Simulation summary

Crystal; System; Method; Remark; Electronic energy of reaction [eV]; ΔG_rxn (200 °C, each gas at 1 bar) [eV]; ΔG_rxn (300 °C, each gas at 1 bar) [eV]; ΔG_rxn (400 °C, each gas at 1 bar) [eV]
reaction 1/2 [Cu(Me-amd)]2(g) → Cu(s) + CH3NCCH2(g) + HCN(g) + 3/2 H2(g); Me-amd: N,N'-dimethylacetamidinate; rev-vdW-DF2; this method missed its lab check, putting depositions too far uphill; 3.08; 0.41; -0.04; -0.50
CoH(PF3)4(g) + 1/4 HCHO(g) → Co(s) + 4 PF3(g) + 1/4 CH4(g) + 1/4 H2O(g); -; r2SCAN+rVV10//rev-vdW-DF2; this method missed its lab check, putting depositions too far uphill; 2.20; -0.49; -1.01; -1.52
reaction Hf(CH3O)(MeCp)2(CH3)(g) + SiH4(g) → HfSi(s) + 2 cyclo[C(CH2)CHCHCHCH](g) + HCHO(g) + 3 H2(g) + CH4(g); -; rev-vdW-DF2; this method missed its lab check, putting depositions too far uphill; 4.90; 1.21; 0.55; -0.11